DFT results

Crystal & Case & Method & Remark & Mean Born effective charge of Ca along a [e] & Mean Born effective charge of Ca along b [e] & Mean Born effective charge of Ca along c [e] & Mean Born effective charge of Zn along a [e] & Mean Born effective charge of Zn along b [e] & Mean Born effective charge of Zn along c [e] \\
\hline
perovskite CaTiO3:Zn (1 Zn_Ca per 8 f.u.) & σ = 0, SG Pm, apc ≤ bpc ≤ cpc & PBEsol on r2SCAN+rVV10 geometries & not checked against measurements & 2.42 & 2.43 & 2.52 & 2.40 & 2.29 & 2.05 \\